Computed values

Crystal & Symmetry & Method & Largest clamped electro-optic coefficient [pm/V] & Maximum ratio of clamped n³r to the dielectric constant in the field direction [pm/V] & Clamped (n³r)_max [pm/V] \\
\hline
defect chalcopyrite mercury gallium selenide & I-4 & at 0 K, r²SCAN & 6.73 & 11.02 & 138.5 \\